Calculated properties

| Compound | Case | Method | Remark | O 1s BE shift referenced to the O_i defect with charge 0 [eV] |
|---|---|---|---|---|
| diamond cubic Si | Te_Si-O_i associate, charge +2, atom: O with 2 Si at 1.60 to 1.63 Å, part of the defect | PBEsol ΔSCF on r2SCAN geometries | such values missed their lab check; one k-point can split like atoms by about 0.3 eV | 0.86 |